DFT results

Calculations on Sn replacing Si at the coincidence-lattice interface between Ru(0001) and Si-terminated CoSi2(111) (one impurity atom per 0.86 nm², near-coincidence match of 7:13 surface cells, in-plane rotation 5.2°, misfit accommodated by straining the ruthenium 2% and 2%) with RPBE (remark: not checked against measurements; an idealized interface, with no sites tried inside the Ru) yield a ΔE_seg for the lowest-energy segregation site, bulk CoSi2 substitutional reference (negative = attractive) of -0.55 eV.